Calculated properties

With LDA, we obtain for MnFe₅Ni intermetallic (space group R3m) (remark: doubtful: it includes the strain energy of another functional's geometry) a ΔHf of 0.2 eV atom⁻¹.